Q: What does r2SCAN + harmonic transition-state theory give for a Si dangling bond (backed by two N and one O) near the interface of Si2N2O on Si(001) (3.5 Å into the amorphous Si2N2O from interface 1, total charge 0, reaction: Si-H + H2O → Si-OH + H2) (remark: one path at one site in one model; only H's modes are counted; no tunnelling; not checked against measurements)?
A: The kinetic isotope effect on the forward rate, hydrogen over deuterium (at 125 °C) is 4.6, the kinetic isotope effect on the forward rate, hydrogen over deuterium (at 400 °C) is 2.6, the kinetic isotope effect on the reverse rate, hydrogen over deuterium (at 125 °C) is 2.2 and the kinetic isotope effect on the reverse rate, hydrogen over deuterium (at 400 °C) is 2.0.